Task: estimate the r2SCAN result for Li3Ge (space group P63/mmc).
Answer: minimum principal-axis plasma energy ħω_p,min 3.56 eV, solar absorptance of a flat surface 51 %, Q_LSP (−ε′/ε″) at 555 nm 0.00, reflectance (555 nm) 27 %, visible light transmittance of a film 10 nm thick 60 % and polarization contrast in reflectance at 555 nm 6 points